[RPBE//r²SCAN+rVV10] HfF₄ bulk phase (C2/c), etch reaction HfF4(s) + 2 HCOOH(g) → HfF2(HCOO)2(g) + 2 HF(g) (remark: only r2SCAN+rVV10 has a lab check's verdict): overall reaction energy, normalized per atom removed = 1.27 eV
[B2GP-PLYP-D3(BJ)//ωB97X-D3(BJ)] gas-phase ion-pair formation e⁻ + MgH(NHMe) → Mg(NHMe)⁺ + H⁻ + e⁻ (remark: not checked against measurements): minimum energy thermochemically required for the reaction at 0 K = 9.38 eV